{"compound": "substitutional W on an Zn site with added H near the amorphous Al2O3/amorphous InGaZn4O7 interface", "system": "2.7 Å into the amorphous InGaZn4O7 from interface 1", "method": "DFT-HSE06", "remark": "one site in one model; shallow levels aren't counted; includes a wider rearrangement of the stack", "only stable charge state within the gap of amorphous InGaZn4O7 [e]": 5}
{"compound": "Ga interstitial near the amorphous HfO2/amorphous InGaZn4O7 interface", "system": "5.0 Å into the amorphous HfO2 from interface 1, bonded to 6 O at charge +3", "method": "TASK", "remark": "one site in one model; shallow levels aren't counted", "only stable charge state within the gap of amorphous InGaZn4O7 [e]": 3}